DFT results

| Compound | Space group | Case | Method | Remark | Result |
|---|---|---|---|---|---|
| Nb1 P4 Ta3 | Pmm2 | neutral V_P center (site 2 of 4), 32-site supercell, all Δμ = 0 relative to the elemental phases | r²SCAN+rVV10 | doubtful: it includes the strain energy of another functional's geometry | ΔEf 4.55 eV |
| Au2 Cs1 Rb1 | Amm2 | - | GGA-PBEsol | - | bulk modulus B0 16 GPa |
| Au2 Sc1 Y2 | P4/mbm | - | GGA-PBEsol | - | average volume per atom 23.2 A^3/atom |
| Cr1 V5(100) slab | Cmmm | 10.4 Å thick layer | PET-OMat-S (machine-learned potential) | - | surface energy 2.52 J m⁻² |
| Al4 As3 P1 | I-42m | neutral Al_As center (site 2 of 2), 64-site supercell, all Δμ = 0 relative to the elemental phases | HSE06 | doubtful: it includes the strain energy of another functional's geometry | ΔEf 4.22 eV |
| Al6 Ga2 N7 P1 | P3m1 | - | LAK | doubtful: it includes the strain energy of another functional's geometry | ΔEf -1.17 eV per atom |
| Ga2 Pt2 Sr1 Y1 | C2/m | neutral V_Sr center, 24-atom simulation cell | HSE12s | - | density of states within about 0.4 eV of the Fermi energy 0.517 states/eV per atom |
| Au1 Pd5 Sr8 | I-4 | Ag_Pd center (site 1 of 2), x_Ag = 5% | r²SCAN+SOC | - | density of states within about 0.4 eV of the Fermi energy 0.452 states/eV per atom |